compound  space group  theory  bulk modulus K [GPa]
Co2Ni13  P-1  r2SCAN  220
Mn2FeGa  P4/mmm  r2SCAN  98